PBEsol predicts that Al6PSb5 (space group Pmm2) has a volume per atom of 28 Å³/atom.